{"formula": "Ba2MgN6C6O6", "sg": "R-3, No. 148", "xc": "HSE06 hybrid DFT", "computed band gap Eg [eV]": 5.74}
{"formula": "Hg2SSe", "sg": "R3m, No. 160", "case": "R3m ordering, 38% unlike pairs", "xc": "DFT (PBEsol)", "ΔEf [eV atom⁻¹]": -0.18}
{"formula": "MoMn2AlB4", "sg": "Pmmm, No. 47", "xc": "rSCAN", "remark": "doubtful: it includes the strain energy of another functional's geometry", "ΔEf [eV atom⁻¹]": -0.40}
{"formula": "BaPdP2", "sg": "Cmcm, No. 63", "xc": "vdW-DF-cx", "remark": "doubtful: it includes the strain energy of another functional's geometry", "ΔEf [eV atom⁻¹]": -0.86}